Crystal & Symmetry & System & Functional & Remark & Result \\
\hline
otherwise clean Ge(001)-2×1, strained by +1.5% in its plane & - & reaction SiH2Cl* → SiH2* + Cl* (decomposition of an adsorbed fragment; the group's Cl moves to a surface Ge atom that is three or more bonds from its site, and its Si atom bonds to a surface Ge atom that is two bonds from its site) at the two atoms of one dimer (Ge-SiH2Cl and Ge-Cl), 2.64 nm² cell & r2SCAN+rVV10 & not checked against measurements & reaction energy to the product at the most stable site found 0.02 eV \\
cristobalite-like GeSe2 & I-42d & Ir on Ge's site & DD-RSH-CAM & the carriers may be the host's own; a further charge may be stable & lowest stable charge state -3 e \\
the aqueous cleavage of the Si-N bond of Si(NH2)3-NH2 (a cluster model of silicon nitride) by HF2⁻ & - & 2 further explicit waters, etchant at 1 mol/L, associative path & r2SCAN-D4/SMD//B3LYP-D4 & this method missed its lab check; ωB97M-V's Si-N barriers are far below those from measured etch rates & largest free energy barrier at 25 °C measured from the reactants or any preceding minimum 39.0 kJ/mol; log10 of the Eyring rate constant per bond (s⁻¹) at 25 °C and 1 M etchant 6.0 \\
ferroelectric orthorhombic HfO$_2$ & - & W incorporated on the Hf sublattice (W$_\text{Hf}$), spin-polarized, total moment 2 μB at charge state -2 and 1 μB at charge state -3 & r²SCAN & one charge is never the lowest (negative U); such energies were too low in their lab check & vertical photoionization energy for electron emission from charge state -3 1.86 eV; vertical emission energy for radiative capture of a hole by the defect in charge state -3 3.08 eV \\
L1₂ Al$_3$Sc Σ11 (113)[1$\bar{1}$0] symmetric tilt grain boundary with Mo replacing Al & - & GB solute coverage = 0.9 atoms nm⁻² & LAK + Landauer transport & the same calculation in r2SCAN missed its lab check on pure metals' clean boundaries; may not be converged & excess specific resistance relative to the clean boundary -0.11 fΩ m²; RA 1.67 fΩ m²; ⟨R⟩, average electron reflection probability 48.7 %; conductance per area from the Landauer formula 0.2925 ×10¹⁵ S/m² \\
gas-phase reaction Al(CH3CH(CH3)O)(CH3)2 + SiCl(OSiH3)3 → Al(CH3CH(CH3)O)(CH3)Cl + Si(CH3)(OSiH3)3 & - & second reactant: a molecular model of a chloride; surface modeled: silica & r2SCAN-D4//ωB97X-D3(BJ) & not checked against measurements; the pair has a much lower bound form, so the molecule may stay on the site instead & heat of reaction ΔH at 298 K -75.7 kJ/mol \\
Ir(acac)(CO)2 adsorbed on Ir(211) precovered with 4.4 Al per nm² & - & 1.82 nm² cell, acac: acetylacetonate & rev-vdW-DF2 & an adsorbed state may be short-lived & longest intra-adsorbate C-C bond length 1.50 angstrom; iridium–oxygen bond length in the adsorbate 2.34 angstrom; largest C-O bond length inside the adsorbate 1.30 angstrom; largest Ir-C bond length inside the adsorbate 1.90 angstrom \\
bixbyite Y$_2$O$_3$ & - & Ge incorporated on the Y sublattice adjacent to a missing O atom (Ge$_\text{Y}$–V$_\text{O}$), charge -3, on the Y site with 6 O at 2.25 to 2.33 Å, atom: O with 1 Ge at 1.94 Å and 3 Y at 2.20 to 2.30 Å, 1.9 Å from the defect & HSE06 ΔSCF on r2SCAN geometries & such values missed their lab check & O 1s XPS chemical shift relative to the defect-free host -0.63 eV \\
fluorinated anatase TiO2(101), with 5.2 terminal F and 5.2 bridging F per nm² & - & surface Ti atom (bonded to 5 O, and to O of the adsorbate; 2.6 Å below the adsorbate-free surface's top heavy atom) beside reacted MoO2Cl2 (turned into Cl2FMoO2 (with F from the slab, on F and Ti)), coverage 0.86 per nm² & r2SCAN on r2SCAN+rVV10 geometries & other products may be lower & Bader effective charge of titanium in the ground state 2.33 e; Q$_{Bader}$ of Ti (final state, incl. core-hole charge) 2.12 e \\
lone C ad-atom on Mo(100) & - & - & transition-state theory on PBEsol & the same calculation in r2SCAN+rVV10 missed its lab check on barriers; probably depends on the cell's size & jump rate per path in the next-easiest direction after the easiest at 25 °C 3.1e-19 s⁻¹; jump rate per path in the next-easiest direction after the easiest at 100 °C 7e-13 s⁻¹; jump rate per path in the next-easiest direction after the easiest at 250 °C 1.2e-05 s⁻¹; jump rate per path in the next-easiest direction after the easiest at 400 °C 0.13 s⁻¹ \\
dissociation step *Ru(CH$_2$CHCHCH$_2$)(CO)$_3$ → *Ru(CH$_2$CHCHCH$_2$)(CO)$_2$ + *CO on H/Ru(0001) with 10.1 H atoms per nm² already on the surface & - & cell cross-section 1.59 nm^2 & r2SCAN+rVV10//rev-vdW-DF2 & the same calculation in rev-vdW-DF2 missed its lab check on clean surfaces' barriers; a ligand is bound by another atom than usual; the search may have missed a lower arrangement of the layer & energy barrier for the surface reaction from the adsorbed initial state 0.45 eV \\
wurtzite GaN & P6$_3$mc, hexagonal & Al incorporated on the Ga sublattice adjacent to Be incorporated on the Ga sublattice (Al$_\text{Ga}$–Be$_\text{Ga}$), spin-polarized, total moment 1 μB at charge state 0 and 0 μB at charge state -1 & HSE & - & acceptor level (0/−) above E$_v$ 0.44 eV; acceptor level (0/−) below E$_c$ 2.78 eV \\
orthorhombic Pca2₁ Hf$_{0.5}$Zr$_{0.5}$O$_2$ & - & (101) film, 0% biaxial strain, Hf$_{16}$Zr$_{16}$O$_{64}$ SQS cell, homogeneous polarization switching with polar and spacer layers interchanged & GGA-PBEsol & the same calculation in r2SCAN+rVV10 missed its lab check; another path to the same state is lower; real films switch at far lower fields & theoretical intrinsic coercivity from the steepest slope of the polarization-reversal path, forward 14.8 MV/cm; theoretical intrinsic coercivity from the steepest slope of the polarization-reversal path, backward 14.3 MV/cm \\
4H-SiC & - & B incorporated on the Si sublattice adjacent to S incorporated on the C sublattice (B$_\text{Si}$–S$_\text{C}$), 4H polytype, charge +1, on the Si site with 4 C at 1.88 to 1.89 Å and the C site with 4 Si at 1.88 to 1.90 Å, atom: S with 1 B at 2.07 Å and 3 Si at 2.18 to 2.19 Å, part of the defect & r2SCAN ΔSCF & such values missed their lab check, which had only other elements & S 2p binding energy minus that of sulfur substituting for carbon in charge state +2 -0.76 eV; initial-state term of ΔE$_B$(S 2p) (reference: S on the C site, defect charge +2) -0.72 eV; final-state component of the S 2p CLS (vs. S_C with q = +2) -0.04 eV \\
reaction Al(CH3CH(CH2)CH3)(Me-amd)* → Al(CH3CH(CH2)CH3)* + Me-amd* on Al/Cu-terminated η2-CuAl(001) (axes b < c < a) & - & Me-amd: N,N'-dimethylacetamidinate & rev-vdW-DF2 & this method missed its lab check; a much lower path may exist & energy barrier for the surface reaction from the adsorbed initial state 1.07 eV \\
electron-impact ion-pair formation from gas-phase ZrF$_4$(NH$_3$) producing ZrF$_4$⁻ and NH$_3$⁺ & - & - & CCSD(T)//ωB97X-D3(BJ) & not checked against measurements & 0 K thermochemical limit for the reaction 10.56 eV \\
Al$_2$O$_3$ (amorphous, 7.2 surface OH per nm²) & - & surface O atom (bonded to H and Al, and to Hf of the adsorbate; level with the adsorbate-free surface's top heavy atom) beside intact adsorbed Hf(OiPr)4, surface coverage 0.45 nm⁻² & r2SCAN+rVV10 & one small patch, and a learned potential made the glass; the surface is metastable, as it has a lower form & oxygen–hydrogen bond length 0.96 angstrom; oxygen–aluminum bond length 1.75 angstrom; d(O–Hf_ads) 2.39 angstrom \\
gaseous PbOF & - & name: fluorooxolead & G0W0@ωB97X-D3(BJ)//ωB97X-D3(BJ) & not checked against measurements & electron binding energy of occupied level 1, numbered downward from the highest with degenerate levels taken together 10.7 eV; electron binding energy of occupied level 2, numbered downward from the highest with degenerate levels taken together 10.9 eV; electron binding energy of occupied level 3, numbered downward from the highest with degenerate levels taken together 11.2 eV; electron binding energy of occupied level 4, numbered downward from the highest with degenerate levels taken together 11.8 eV; electron binding energy of occupied level 5, numbered downward from the highest with degenerate levels taken together 12.8 eV; electron binding energy of occupied level 6, numbered downward from the highest with degenerate levels taken together 12.9 eV \\
O_i near the SiO$_2$/4H-SiC interface, polar (0001) and (000-1) faces & - & 0.7 Å into the amorphous SiO2 from interface 1, the Si face, (0001), of 4H-SiC against SiO2, bonded to 1 C + 1 Si at charge +2, bonded to 1 Si at charge -2 & r²SCAN & one site in one model; a metastable level in HSE06; the same calculation in HSE06 missed its lab check & thermodynamic transition level ε(+2/+1) relative to the 4H-SiC valence band maximum 0.18 eV; thermodynamic transition level ε(+1/0) relative to the 4H-SiC valence band maximum 0.15 eV \\
bimolecular gas-phase O-transfer step from IrCl(CO)$_3$ + N$_2$O to IrOCl(CO)$_3$ + N$_2$ & - & - & CCSD(T)//ωB97X-D3(BJ) & the same calculation in ωB97M-V missed its lab check on activation energies; part of the path wasn't followed, so the barrier may be higher; a far lower saddle may exist; its basis overbinds saddles with such heavy atoms, so the barrier is probably too low & 298 K activation enthalpy for the singlet channel measured from the separated-reactant asymptote 178.2 kJ/mol \\
P42/nmc tetragonal ZrO$_2$, Er on 6.25% of cation sites, compensating O vacancies on 1.56% of O sites & - & polar-phase (111) in-plane lattice, ε$_∥$ = +2%, this phase in its lowest-energy epitaxial orientation, single quasirandom Zr$_{30}$Er$_2$O$_{63}$ supercell & HSE06 on r2SCAN+rVV10 geometries & the same calculation in r2SCAN+rVV10 missed its lab check; the tetragonal cell is distorted, and is tetragonal only on average & total energy difference with respect to the Pca2_1 ferroelectric film -7.0 meV per formula unit \\
a-In–Ga–Zn–O with cation ratio In:Ga:Zn = 1:1:4 & - & Zn atom (bonded to 4 O and 1 H; to 4 O without the defect; 2.04 Å from the defect) at an O vacancy with one H 4.2 Å away (charge -1; as H on metal; the missing O was bonded to 1 In and 3 Zn; the metals nearest to the vacant site are Ga at 1.5 Å, In at 1.8 Å, Zn at 2.5 Å, Zn at 2.6 Å and Zn at 3.3 Å) & r²SCAN & not checked against measurements; a learned potential made the glass; metals trap two of the electrons, and in HSE06 such forms are almost never as stable as charge +1; without the cell's charged background, about 0.2 eV higher per unit of positive charge; with the core hole its sign may differ & initial-state contribution to the Zn 1s binding energy shift from the average over Zn atoms in the defect-free film -0.17 eV; change in the atom's initial-state Zn 1s binding energy on introducing the defect 0.35 eV \\
OsSi & Pm$\bar{3}$m, cubic & unsupported (110) film with a thickness of 0.83 nm, made, 4 atomic layers thick, [001] transport direction, T = 300 K & PBEsol + non-self-consistent spin-orbit coupling on rescaled r2SCAN geometries & not checked against measurements & Sharvin conductance per width G$_{Sh}$/W at a Fermi-level offset of -0.2 eV 7.39 G₀/nm; Sharvin conductance per width G$_{Sh}$/W at a Fermi-level offset of -0.1 eV 8.54 G₀/nm; Sharvin conductance per width G$_{Sh}$/W at a Fermi-level offset of +0.1 eV 8.13 G₀/nm; Sharvin conductance per width G$_{Sh}$/W at a Fermi-level offset of +0.2 eV 8.12 G₀/nm \\
interstitial H in amorphous In-Sn-Zn oxide (In:Sn:Zn = 3:1:2) & - & 145-atom sample no. 6 & DD-PBE0 + transition-state theory with r2SCAN prefactors & a learned potential made the glass; the activation energy is too high, to judge by measurements on In-Ga-Zn oxides & effective activation energy of defect diffusion, charge state +1, 100 to 400 °C 1.13 eV; log10 of the diffusion pre-exponential factor D$_0$ in cm²/s, charge state +1, 100 to 400 °C -1.2 \\
interstitial O near the a-Al$_2$O$_3$/a-InGaZnO$_4$ interface & - & 4.4 Å from interface 1 in a-InGaZnO$_4$, bonded to 2 O for q = +2 and to 2 Ga + 1 Zn for q = -2 & HSE & one site in one model; its depth differs with its charge; this method missed its lab check & Fermi-contact term A$_{iso}$ for O-17, atom of highest spin density, q = +1 -54.7 MHz \\
m-ZrO$_2$ & - & F incorporated on the O sublattice adjacent to Y incorporated on the Zr sublattice (F$_\text{O}$–Y$_\text{Zr}$), charge -1, spin 1/2, on the O site with 3 Zr at a mean 2.09 Å, about C1 symmetry, nucleus: Y with 6 O at 2.16 to 2.34 Å and 1 F at 2.24 Å, part of the defect, 4.24 Å from the atom with the most spin & r2SCAN on HSE06 geometries & hardly checked against measurements for such a metal; the isotropic part lacks core polarization & ⁸⁹Y Fermi contact coupling a$_{iso}$ 0.08 MHz; Y-89 axial HFCC b (A∥ = a$_{iso}$ + 2b) 0.03 MHz \\
gaseous CuHF & - & name: fluorohydridocopper & binary-encounter-Bethe (BEB) theory on G0W0 levels//ωB97X-D3(BJ) & not checked against measurements & total electron-impact ionization cross section at 200 eV 4.72 Å²; total electron-impact ionization cross section at 500 eV 3.33 Å²; total electron-impact ionization cross section at 1000 eV 2.21 Å² \\
Si$_{44}$O$_{66}$ model of amorphous SiOₓ with x = 1.5 & - & reaction Si-Si + HCl → Si-Cl + H-Si of one molecule with one Si-Si bond, mean from a sample of 3 typical bonds & r2SCAN+rVV10 & this method missed its lab check on reaction energies; the glass is a bond-switching model; many such bonds gave no path & ΔE$_{rxn}$ (vs. free molecule + empty glass, negative = favourable) -0.14 eV \\
zinc-blende Si$_{0.5}$Ge$_{0.5}$ & - & Mn incorporated on the Si sublattice (Mn$_\text{Si}$), an ordered alloy, charge -1, spin 2, about Cs symmetry, nucleus: Si with 4 Ge at 2.39 to 2.41 Å, 3.94 Å from the atom with the most spin, mean of 2 alike & HSE & may be spin-contaminated & integrated spin magnetization in the atom's Voronoi volume -0.012 electrons; site-projected net spin of s character (PAW sphere) 0.002 electrons; PAW-sphere p spin population of the atom -0.003 electrons; N$_d$↑ − N$_d$↓ in the atom's PAW sphere -0.002 electrons \\
(111)-oriented CoSi$_2$ with a bare surface ending in the atomic planes Si, Co, Si & - & O atom (bonded to C, and to Si of the surface) of intact adsorbed Co2(CO)8, surface coverage 0.91 nm⁻² & PBEsol ΔSCF on r2SCAN+rVV10 geometries & its lab check passed, but had no case like this; at best metastable, as a reacted form is lower & E$_B$(O 1s) (E$_F$ = 0, calibrated to one experimental line) 531.84 eV \\
rutile SnO2 & P42/mnm & Ga on Sn's site next to Sb on Sn's site, in its lowest form at each charge & HSE & not checked against measurements & lowest eigenvalue of the elastic dipole tensor in charge state 0 (positive for lattice expansion) -12.8 eV; intermediate eigenvalue of the elastic dipole tensor in charge state 0 (positive for lattice expansion) -10.5 eV; maximum eigenvalue of the elastic dipole tensor P$_{ij}$ for q = 0 (positive = expansive) -6.9 eV \\
polar orthorhombic (Pca21) ZrO2 with Nd on 6.25% of the cation sites and compensating vacancies on 1.56% of the O sites & - & (001) film at -2% biaxial strain, one quasi-random Zr30Nd2O63 cell, uniform polarization reversal with oxygen crossing the cation planes, through Pbcm & LDA & the same calculation in r2SCAN+rVV10 missed its lab check; real films switch at far lower fields & theoretical intrinsic coercivity from the steepest slope of the polarization-reversal path, forward 16.5 MV/cm; theoretical intrinsic coercivity from the steepest slope of the polarization-reversal path, backward 14.8 MV/cm \\